Within r2SCAN+rVV10, the reaction In(CH3)3(g) → In(CH3)2* + CH3* (dissociative adsorption; In(CH3)2 goes to the As atom and CH3 to the Ga atom) at two top atoms that surface each other across a trough (bare Ga and bare As) on clean GaAs (110) facet (slab model with a 1.35 nm² lateral cell) is found to have a d_In-As (new bond, final state) of 2.70 Å and a d_C-Ga (new bond, final state) of 2.02 Å.